{"formula": "Sc₂Ba₃TeO₉", "sg": "P6₃mc", "xc": "r²SCAN", "Te 5p PDOS per atom integrated over occupied states": 1.2, "occupied Te 5p band centre relative to the VBM [eV]": -5.12, "O 2p PDOS per atom integrated over occupied states": 5.1, "occupied O 2p band centre relative to the VBM [eV]": -1.79}
{"formula": "Sr2SeF2", "sg": "I4/mmm", "xc": "r²SCAN", "Se 4p PDOS per atom integrated over occupied states": 5.4, "occupied Se 4p band centre relative to the VBM [eV]": -1.15, "F 2p PDOS per atom integrated over occupied states": 5.8, "occupied F 2p band centre relative to the VBM [eV]": -5.20}